DFT results

When a La-on-Zr substitution paired with a Hf-on-Zr substitution (La(Zr)–Hf(Zr)) in m-ZrO2 (q = -1) is calculated with DFT-r2SCAN, the Zr Bader charge (one atom, 3.1 Å from the defect center) is 2.65 e, the O Bader charge (one atom, 3.1 Å from the defect center) is -1.35 e, the O Bader charge (one atom, 3.5 Å from the defect center) is -1.29 e, the O Bader charge (one atom, 3.9 Å from the defect center) is -1.31 e, the O Bader charge (one atom, 4.0 Å from the defect center) is -1.36 e and the Bader charge on a single O atom at 4.1 Å from the defect centre, the lower of 2 distinct values there is -1.35 e.